First-principles data

Formula, Space group, Method, Density of electronic states at εF [per eV per atom]
BaRhAl4Si2, P4/mmm, r²SCAN, 0.24
NPtTi3, "Cmcm, orthorhombic", r²SCAN, 0.65
Cu5Zn4Al, P4/mmm, r²SCAN, 0.22
Nb5Se8, C2/m, r2SCAN+rVV10, 0.28
CFe2Ga2Sc2, "C2/m, monoclinic", r²SCAN, 0.40
HfSZr, "C2/m, monoclinic", r²SCAN, 0.27
Al14W, "P4_2/mnm, tetragonal", r²SCAN, 0.42
BaBi2CdCsK, "Pmc2_1, orthorhombic", r2SCAN+rVV10, 0.008
As5Ni6Zr3, "Pmmn, orthorhombic", r²SCAN, 0.49
IrTiY, "P4/nmm, tetragonal", r²SCAN, 1.31
CoFe2Si, "P4mm, tetragonal", r²SCAN, 0.28
La5Mg3, "P4/mmm, tetragonal", r²SCAN, 0.89
U2RhSi3, P6/mmm, r²SCAN, 0.91
La2Co4AlGe3, P-4m2, r²SCAN, 0.66
Ga7Pt4Y3, "C2/m, monoclinic", r²SCAN, 0.43
B3MoNiW2, "Cmcm, orthorhombic", r²SCAN, 0.29
PSb4Y5, "I4/mmm, tetragonal", r2SCAN+rVV10, 0.11
GaIr6Sc5, "Immm, orthorhombic", r²SCAN, 0.098
Au3Ba2Sn, "Pmm2, orthorhombic", r²SCAN, 0.37
SrRhZnIn, R3m, r²SCAN, 0.75
La6PRh3, "P2_1/m, monoclinic", r²SCAN, 0.57
Au4CaZn9, "I4/mcm, tetragonal", r²SCAN, 0.33
LaMn2SiC, Cmcm, r²SCAN, 0.40
Ba2GdCmO6, Fm-3m, r²SCAN, 0.16
Ba6Rh2Te, "P-31m, trigonal", r²SCAN, 0.66
Ni2Ga, P-3m1, r²SCAN, 0.46
Ba4Ga4Pt, "P4_2/nmc, tetragonal", r²SCAN, 0.24
SrPdAl2, Cmcm, r²SCAN, 0.42
BIr2RuY, "P4/mmm, tetragonal", r²SCAN, 0.32
CeSbTe, "P4/nmm, tetragonal", r2SCAN+rVV10, 0.62
Pd2Pt8Ru, "C2/m, monoclinic", r²SCAN, 1.24
AlGe3Ni4Sc2, "P-4m2, tetragonal", r²SCAN, 0.53